{"formula": "low-density a-InGaZnO4 model with ρ = 5.24 g·cm⁻³", "case": "Zn atom (neighbours O at 1.96, 1.98 and 2.03 Å; H at 1.65 Å; nearest metal In at 3.13 Å; 1.65 Å from the defect) at an O vacancy holding one H (charge -1; as H on metal; the missing O was bonded to 2 In and 1 Zn; nearest metals In at 1.5 Å, In at 1.8 Å, Zn at 2.1 Å, Ga at 3.3 Å and Zn at 3.5 Å)", "xc": "r²SCAN", "remark": "such values missed their lab check; a learned potential made the glass; it may ionize in a larger cell; metals trap two of the electrons, and in HSE06 such forms are almost never as stable as charge +1", "zinc-67 quadrupolar coupling C_Q [MHz]": 13.3, "η (EFG)": 0.55}
{"formula": "H interstitial near the amorphous Al2O3/amorphous SiO2 interface", "case": "host a-SiO2, depth from interface 1: 3.6 Å, bonded neighbors: 1 O at q = +1, 1 Si at q = -1", "xc": "HSE06", "remark": "one site in one model; its depth differs with its charge; this method missed its lab check", "+1/-1 trap level above the valence band edge of amorphous Al2O3 [eV]": 3.87, "EC − Et (+1/-1, a-Al2O3) [eV]": 1.57, "+1/-1 trap level above the valence band edge of amorphous SiO2 [eV]": 4.38, "EC − Et (+1/-1, a-SiO2) [eV]": 3.09}
{"formula": "the intermediate in the aqueous cleavage of the Si-C bond of SiF3-CH2SiH3 (a cluster model of SiC or SiCO) by OH⁻ with N(CH3)4⁺", "case": "3 further explicit waters, etchant at 1 mol/L, its parts already together, associative path; at this point: adduct", "xc": "B3LYP-D4/C-PCM", "distance between the central Si and the leaving C [Å]": 1.869, "Si–O distance to the incoming group [Å]": 1.683, "angle subtended at the central atom by the added group and the leaving group [deg]": 124}
{"formula": "hydroxylated rutile SnO2(110), with 4.7 terminal OH and 4.7 bridging OH per nm²", "case": "reaction O-SnI3* + H2O → O-SnI2(OH)* + HI (co-reactant's ligand exchange; following O-H* + SnI4 → O-SnI3* + HI; the grafted Sn is bonded to one O and one OH of the surface), 1.29 nm² cell", "xc": "HSE06-D3(BJ)//r2SCAN+rVV10", "remark": "not checked against measurements; sensitive to the slab's thickness", "energy of adsorption of the unreacted species (exothermic taken as negative) [eV]": -0.68, "E(separated products) − E(separated reactants) [eV]": 0.99, "ΔE_rxn (separated reactants → separated products, best site found) [eV]": 0.75, "energy change on going from infinitely separated reactants to surface-bound products, before any desorb [eV]": 0.61, "energy cost of releasing the product molecule from the surface into the gas phase [eV]": 0.38}
{"formula": "the fourth transition state in the aqueous cleavage of the Si-O bond of SiF3-OSiH3 (a cluster model of SiO2) by OH⁻", "case": "6 further explicit waters, etchant at 1 mol/L, associative path; at this point: H transfer", "xc": "B3LYP-D4/C-PCM", "distance between the central Si and the leaving O [Å]": 1.861, "magnitude of the unstable-mode frequency [1/cm]": 577}
{"formula": "A-type lanthana", "case": "Si_La–Sr_La center, charge +1, spin 1/2, about C1 symmetry, nucleus: La with 7 O at 2.35 to 2.70 Å, 2.7 Å from the atom with the most spin", "xc": "r2SCAN on HSE06 geometries", "remark": "a lower, rearranged state exists; the isotropic part lacks core polarization", "isotropic HFCC for lanthanum-139 [MHz]": -14.3, "lanthanum-139 axial hyperfine parameter b (with A∥ = a + 2b) [MHz]": -1.84}
{"formula": "ordered ZnSe0.25S0.75", "sg": "P-43m, no. 215", "case": "point defect Sb_Zn, alloy with an ordered atomic arrangement", "xc": "r2SCAN with HSE06 band edges", "upper limit of the stable charge-state range [e]": 2, "lowest stable charge state q [e]": -1}
{"formula": "a-InGaZnO (In:Ga:Zn = 2:1:3)", "case": "O atom (bonded to 2 In and 2 Zn; 3.47 Å from the defect) at an O vacancy (charge 0; the missing O was bonded to 2 In, 1 Ga and 1 Zn; nearest metals In at 1.7 Å, Zn at 1.9 Å, Ga at 2.1 Å, In at 2.7 Å and Zn at 3.7 Å)", "xc": "r²SCAN", "remark": "such values missed their lab check; a learned potential made the glass", "C_Q (e²qQ/h) of ¹⁷O [MHz]": 1.84, "η (EFG)": 0.08}
{"formula": "nickel monosilicide", "sg": "Pnma, no. 62", "case": "unsupported (001) film with a thickness of 1.11 nm, made, 16 atomic layers thick, terminated on each side by Si 0.59 Å above the next Ni plane before relaxation, ordered top-side N adsorption at 5.9×10¹⁴ atoms/cm²", "xc": "RPBE on rescaled r2SCAN geometries", "remark": "not checked against measurements", "[E(slab + n N) − E(slab) − (n/2) E(N2)]/n without ZPE [eV]": 0.26}
{"formula": "α-cristobalite SiO2(101) with 4.9 single silanols per nm²", "case": "band of the Si-O stretch of OH bonded to Hf and Si (one mode per cell) at the reacting site before the step O-HfBr3* + H2S → O-HfBr2(SH)* + HBr (earlier: HfBr4 binds at O-H and loses Br as HBr), 1.6 nm² cell", "xc": "rev-vdW-DF2", "average length of the bonds undergoing the stretching vibration [Å]": 1.689}
{"formula": "pristine Mo(110)", "case": "O atom (bonded to S, and to 2 Mo of the surface; one of 2 alike) of intact adsorbed SO2, coverage = 0.89/nm2", "xc": "RPBE ΔSCF on r2SCAN+rVV10 geometries", "remark": "not checked against measurements; at best metastable, as a reacted form is lower", "O 1s binding energy shift relative to O bonded to S in gas-phase SO2 (work function of the adsorbate-free surface added) [eV]": -4.30}
{"formula": "step Rh(acac)3* → Rh(CH3C(O)CHC(CH2)O)(acac)2* + H* on the (211) face of rhodium precovered by 5.6 O atoms per nm²", "case": "1.78 nm² cell, acac: acetylacetonate", "xc": "harmonic transition-state theory on rev-vdW-DF2", "remark": "this method missed its lab check on clean surfaces' barriers; any barrier to entering the layer is left out; may be too fast, as any rise to the separated fragments isn't counted", "decadic logarithm of the reactive sticking coefficient at 300 °C in the absence of blocking by the layer": -0.1}
{"formula": "interstitial carbon near the 4H-SiC(0001)/Al2O3 interface", "case": "1.0 Å into the amorphous Al2O3 from interface 1, the Si face, (0001), of 4H-SiC against Al2O3, bonded to 1 O + 1 Si at charge +2, bonded to 1 Al + 1 H + 1 O + 1 Si at charge -2", "xc": "r²SCAN", "remark": "one site in one model; shallow levels aren't counted; includes a wider rearrangement of the stack; the defect moves or rebonds away from this site", "stable charge state at the VBM of 4H-SiC [e]": 2, "stable charge q for a Fermi energy at the 4H-SiC conduction-band edge [e]": -2}
{"formula": "a-InGaZnO (In:Ga:Zn = 1:3:6)", "case": "O atom (bonded to 2 Ga and 2 Zn; 2.84 Å from the defect) at interstitial H (charge -1; as a hydroxyl; nearest metals Zn at 2.4 Å, Ga at 2.4 Å, Ga at 2.6 Å, Ga at 2.8 Å and Zn at 3.1 Å)", "xc": "HSE06 on r2SCAN geometries", "remark": "such values missed their lab check; a learned potential made the glass; metals trap two of the electrons, and in HSE06 such forms are almost never as stable as charge +1", "C_Q (e²qQ/h) of ¹⁷O [MHz]": -2.04}
{"formula": "P substituting for Sc at the Al3Sc(111)/Ta-terminated WC-type TaN(0001) coincidence interface", "case": "one solute atom per 0.87 nm², with TaN strained -1.6% and -1.6% to fit a 1:4 surface-cell match at 0° rotation", "xc": "r²SCAN", "remark": "this method missed its lab check; an idealized interface, with no sites tried inside the TaN; the host has moments that may be an artifact; the conductor would break within itself first", "Rice-Wang embrittlement energy per solute atom, signed negative for embrittlers and positive for cohesion enhancers, solute ending up on the Al3Sc fracture surface [eV]": 0.15, "ΔW_sep/A, solute on the Al3Sc fracture surface [J/m^2]": 0.03}
{"formula": "V_O near the m-ZrO2(001)/a-SiO2 interface", "case": "1.8 Å into the monoclinic ZrO2 layer from interface 2, 3-fold coordinated by Zr", "xc": "HISS", "remark": "one site in one model; the same calculation in HSE06 missed its lab check", "effective correlation energy U (negative for negative-U behavior), charge state 0 [eV]": 1.20, "effective correlation energy U (negative for negative-U behavior), charge state -1 [eV]": 0.09}